{"compound": "C2H4S2", "space_group": "#33", "system": "under +1.5% shear between [010] and [100]", "method": "r²SCAN+D4", "shear stress [GPa]": 0.027}
{"compound": "AuIn2", "space_group": "Fm-3m", "system": "+3.6% shear strain between [001] and [110]", "method": "OFR2", "shear stress [GPa]": 0.756}